Computed values

Al(CH3)2Br on Mo(111) was studied in r2SCAN+rVV10//rev-vdW-DF2 (remark: the same calculation in rev-vdW-DF2 missed its lab check on binding energies), where its Gibbs adsorption energy within the harmonic approximation at 200 °C and 10 Pa equals -2.44 eV, its Gibbs adsorption energy within the harmonic approximation at 300 °C and 10 Pa equals -2.14 eV and its Gibbs adsorption energy within the harmonic approximation at 400 °C and 10 Pa equals -1.85 eV.